First-principles data

RPBE//rev-vdW-DF2 gives CH$_3$CH$_2$CO on Co(0001) (remark: the same calculation in rev-vdW-DF2 missed its lab check) a formation energy (against CH4(g), H2O(g) and H2(g)) of 3.62 eV.

HSE gives an interstitial N$_2$ molecule in amorphous In-Ga-Zn oxide (In:Ga:Zn = 2:2:1) (at a site beside a void where it rests at charge 0 as an N2 molecule, with N bonded to no metal, and N bonded to no metal, Fermi level at the conduction band minimum, against N2 gas) (remark: a learned potential made the glass; not checked against measurements; without dispersion; one site in one model) a formation energy (charge 0) of 1.47 eV.

r²SCAN predicts that nitrogen substituting for oxygen in amorphous Ga$_2$O$_3$ (at an O site originally bonded to Ga at 1.83 Å, Ga at 1.90 Å, Ga at 1.93 Å, Fermi level at the conduction band minimum, against ½N2 and ½O2) (remark: a learned potential made the glass; not checked against measurements, and a related check on crystals missed; a single hole may be bound too weakly; one site in one model) has a formation energy (charge 0) of 4.48 eV.

r2SCAN+rVV10//rev-vdW-DF2 predicts that Sc(CH$_3$NCH$_2$)(N(CH$_3$)$_2$)2* on Al/Sc-terminated Al$_3$Sc(111) (remark: the same calculation in rev-vdW-DF2 missed its lab check) has a formation energy (against Sc(s), CH4(g), NH3(g) and H2(g)) of 2.96 eV.

rev-vdW-DF2 predicts that Ni(iPr-amd) adsorbed on Si-terminated NiSi2(111) (iPr-amd: N,N'-diisopropylacetamidinate) (remark: this method missed its lab check) has a formation energy (against Ni(s), CH4(g), NH3(g) and H2(g)) of 4.59 eV.

RPBE//rev-vdW-DF2 predicts that SiH$_3$SiH$_2$ on Ni(111) (remark: the same calculation in rev-vdW-DF2 missed its lab check; some starts fell apart, so it may be short-lived) has a formation energy (against SiH4(g) and H2(g)) of -1.01 eV.

rev-vdW-DF2 gives RuCl(CO)$_2$ on Ru(0001) (remark: this method missed its lab check) a formation energy (against Ru(s), CH4(g), H2O(g), HCl(g) and H2(g)) of 1.56 eV.

rev-vdW-DF2 predicts that adsorbed CH2C(O)CHCCHC on Ir(111) (remark: this method missed its lab check) has a formation energy (against CH4(g), H2O(g) and H2(g)) of 5.93 eV.

RPBE//rev-vdW-DF2 gives SiH$_2$N(CH$_3$)$_2$ adsorbed on the Si-terminated TiSi(210) surface (b < c < a) (remark: the same calculation in rev-vdW-DF2 missed its lab check) a formation energy (against CH4(g), NH3(g), SiH4(g) and H2(g)) of 1.61 eV.

DD-PBE0 predicts that self-trapped holes (a peroxide at charge +2) in amorphous In2O3 (on atoms within a few Å of an O site at the top of the valence band, originally bonded to In at 2.14 Å, In at 2.21 Å, In at 2.31 Å, In at 2.31 Å, Fermi level at the conduction band minimum, against the perfect film) (remark: a learned potential made the glass; not checked against measurements, and a related check on crystals missed; a single hole may be bound too weakly; one site in one model) has a formation energy (charge +1) of 1.50 eV.

HSE gives an O vacancy near the interface of amorphous ZrO2 on amorphous Al2O3 (5.6 Å into the amorphous ZrO2 from interface 2, at a site bonded to 3 Zr, Fermi level at the VBM of amorphous ZrO2, against O2 molecules) (remark: one site in one model; not checked against measurements) a formation energy (charge 0) of 6.05 eV.

optB88-vdW//rev-vdW-DF2 gives TiNI$_3$ on N/Ti-terminated TiN(100) (remark: the same calculation in rev-vdW-DF2 missed its lab check) a formation energy (against Ti(s), HI(g), NH3(g) and H2(g)) of -7.07 eV.

HISS gives O interstitial near the amorphous Al$_2$O$_3$/amorphous InGa$_3$Zn$_2$O$_8$ interface (1.2 Å into the amorphous Al2O3 from interface 2, bonded to 1 Ga + 1 O + 1 Zn at charge +2, bonded to 2 Al + 1 Zn at charge -2, Fermi level at the VBM of amorphous InGa3Zn2O8, against O2 molecules) (remark: one site in one model; its depth differs with its charge; not checked against measurements) a formation energy (charge +2) of -1.33 eV and a formation energy (charge +1) of -0.45 eV.

RPBE on r2SCAN geometries predicts that a neutral iridium vacancy defect in iridium oxide (IrO$_2$) (space group P4$_2$/mnm) (remark: not checked against measurements) has a formation energy (against bulk Ir) of 2.20 eV.

HSE predicts that interstitial chlorine in amorphous gallium zinc oxide (Ga:Zn = 5:1) (at a site where it rests at charge -1 as a chloride ion, with Cl bonded to Ga at 2.42 Å, Zn at 2.52 Å, Fermi level at the conduction band minimum, against ½Cl2) (remark: a learned potential made the glass; not checked against measurements; one site in one model) has a formation energy (charge -1) of -0.89 eV.

HSE gives an interstitial O2 molecule in amorphous In-Ga-Zn oxide (In:Ga:Zn = 1:3:6) (at a site beside a void where it rests at charge 0 as a triplet O2 molecule, with O bonded to no metal, and O bonded to Zn at 2.43 Å, Fermi level at the conduction band minimum, against O2 gas) (remark: a learned potential made the glass; not checked against measurements, and a related check on crystals missed; without dispersion; one site in one model) a formation energy (charge 0) of 1.13 eV, a formation energy (charge -1) of 0.50 eV and a formation energy (charge -2) of 0.06 eV.

HSE06 (relaxed in HSE06) gives oxygen interstitial (O_i) in a-In-Ga-Zn-O with In:Ga:Zn = 2:1:2 (at a site where it rests at charge 0 as a peroxide ion, with O bonded to Zn at 1.95 Å, In at 2.14 Å, and O bonded to In at 2.17 Å, In at 2.34 Å, Fermi level at the conduction band minimum, against ½O2) (remark: a learned potential made the glass; not checked against measurements, and a related check on crystals missed; one site in one model) a formation energy (charge 0) of 0.87 eV, a formation energy (charge -1) of 0.77 eV and a formation energy (charge -2) of -0.28 eV.

rev-vdW-DF2 predicts that CCHCHCC adsorbed on Cu(111) (remark: this method missed its lab check) has a formation energy (against CH4(g) and H2(g)) of 8.42 eV.

HSE gives substitutional F at the O site in a-InGaZnO with In:Ga:Zn = 1:4:1 (at an O site originally bonded to Ga at 1.82 Å, Ga at 1.83 Å, Zn at 2.02 Å, Fermi level at the conduction band minimum, against ½F2 and ½O2) (remark: a learned potential made the glass; not checked against measurements; one site in one model) a formation energy (charge +1) of 0.20 eV.

optB88-vdW//rev-vdW-DF2 gives CH$_3$N(CH)CH$_2$CH$_2$N(CH$_2$)CH$_3$ on Al/Co-terminated CoAl(110) (remark: the same calculation in rev-vdW-DF2 missed its lab check; some starts fell apart, so it may be short-lived) a formation energy (against CH4(g), NH3(g) and H2(g)) of 5.57 eV.

optB88-vdW//rev-vdW-DF2 gives surface-bound Pt(CH$_2$CHCH$_2$) on PtSi (011) in the b < a < c axis setting, Si-terminated (remark: the same calculation in rev-vdW-DF2 missed its lab check) a formation energy (against Pt(s), CH4(g) and H2(g)) of 1.89 eV.

HISS predicts that interstitial H near the interface of HfO2/SiO2 on Si0.5Ge0.5(001) strained to Si (6.7 Å into the Si0.5Ge0.5 from interface 1, the upper (001) face of Si0.5Ge0.5 against SiO2, bonded to 1 Ge + 1 Si at charge +1, bonded to 1 Si at charge -1, Fermi level at the VBM of Si0.5Ge0.5, against H2 molecules) (remark: one site in one model; includes a wider rearrangement of the stack; its depth differs with its charge; not checked against measurements) has a formation energy (charge +1) of 1.10 eV.

r2SCAN+rVV10//rev-vdW-DF2 gives SiH2 adsorbed on Mo(321) (remark: the same calculation in rev-vdW-DF2 missed its lab check; some starts fell apart, so it may be short-lived) a formation energy (against SiH4(g) and H2(g)) of -2.37 eV.

HSE predicts that interstitial F in amorphous In-Ga-Zn oxide (In:Ga:Zn = 3:1:2) (at a site where it rests at charge -1 as a fluoride ion, with F bonded to Ga at 1.83 Å, In at 2.24 Å, Fermi level at the conduction band minimum, against ½F2) (remark: a learned potential made the glass; not checked against measurements; one site in one model) has a formation energy (charge -1) of -2.87 eV.